{"formula": "Cu5Se2O", "sg": "P21/m, #11", "xc": "r²SCAN", "D(E) averaged from about 0.4 eV below to about 0.4 eV above E_F [states/eV per atom]": 0.359}
{"formula": "Ba4CaInAl5", "sg": "P-6m2", "xc": "PBEsol", "D(E) averaged from about 0.4 eV below to about 0.4 eV above E_F [states/eV per atom]": 0.627}
{"formula": "Hf4GaSnN2", "sg": "P-6m2, #187", "case": "neutral O_i, 32-atom host supercell", "xc": "BLYP", "D(E) averaged from about 0.4 eV below to about 0.4 eV above E_F [states/eV per atom]": 0.354}
{"formula": "SrCaAuSi3", "sg": "Fmmm, #69", "case": "Ag_Au, substituted fraction x = 1/4", "xc": "r2SCAN+SOC", "D(E) averaged from about 0.4 eV below to about 0.4 eV above E_F [states/eV per atom]": 0.192}